First-principles data

r²SCAN+rVV10 predicts that Si2H6 adsorbed on dried amorphous SiO2, with strained, exposed Si and 1.4 free OH per nm² (coverage 0.69 per nm², intact) (remark: this method missed its lab check; one small patch, and a learned potential made the glass; the surface is metastable, as it has a lower form; at best metastable, as a reacted form is lower in r2SCAN+rVV10) has an adsorption energy (negative if bound) of -0.50 eV.
HSE06-D3//r²SCAN+rVV10 predicts that the O3/monoclinic HfO2(-111) adsorption system, bare surface (intact molecule, surface coverage 0.76 nm^-2) has an adsorption energy (negative if bound) of -1.01 eV.
r²SCAN+rVV10 predicts that SiHCl3 adsorbed on H-terminated Si(111), with one H on each top Si atom (intact molecule, surface coverage 0.87 nm^-2) (remark: not checked against measurements) has an adsorption energy (negative if bound) of -0.25 eV.
HSE06-D3//r²SCAN+rVV10 gives N,N'-diisopropylacetamidine adsorbed on hydroxylated α-Al2O3(0001), with 15.3 bridging OH per nm² (intact molecule, surface coverage 0.73 nm^-2) (remark: not checked against measurements) an adsorption energy (negative if bound) of -0.97 eV.